DFT results

At the HSE06 level, n-type conduction in rock-salt HoBi shows a Seebeck coefficient at 600 K (doping 1e+18 per cm³) of -10 μV/K, a Seebeck coefficient at 600 K (doping 1e+19 per cm³) of -10 μV/K, a Seebeck coefficient at 600 K (doping 1e+20 per cm³) of -11 μV/K and a Seebeck coefficient at 600 K (doping 1e+21 per cm³) of -17 μV/K.
According to HSE06 + spin-orbit coupling, electrons in pyrite-type ZnSe2 (space group Pa-3) has a Seebeck coefficient at 600 K (doping 1e+18 per cm³) of -656 μV/K, a Seebeck coefficient at 600 K (doping 1e+19 per cm³) of -458 μV/K, a Seebeck coefficient at 600 K (doping 1e+20 per cm³) of -265 μV/K and a Seebeck coefficient at 600 K (doping 1e+21 per cm³) of -101 μV/K.
According to HSE06 + spin-orbit coupling, holes in the valence band of L12 YAl₃ has a Seebeck coefficient at 600 K (doping 1e+18 per cm³) of 1 μV/K, a Seebeck coefficient at 600 K (doping 1e+19 per cm³) of 1 μV/K, a Seebeck coefficient at 600 K (doping 1e+20 per cm³) of 1 μV/K and a Seebeck coefficient at 600 K (doping 1e+21 per cm³) of 0 μV/K.
According to r2SCAN + spin-orbit coupling, n-type conduction in trigonal WSeS (space group P3̄m1) (remark: The undoped crystal's own electrons and holes change the coefficient by 10 μV/K or more up to 10¹⁸ per cm³ at 900 K, and the second set's often at heavier doping and lower temperature too. Those values hang on the gap, and on giving electrons and holes the same relaxation time. r2SCAN usually makes a gap too narrow. HSE06 gives these bands a gap of 1.33 eV) has a Seebeck coefficient at 600 K (doping 1e+18 per cm³) of -671 μV/K, a Seebeck coefficient at 600 K (doping 1e+19 per cm³) of -474 μV/K, a Seebeck coefficient at 600 K (doping 1e+20 per cm³) of -280 μV/K and a Seebeck coefficient at 600 K (doping 1e+21 per cm³) of -119 μV/K.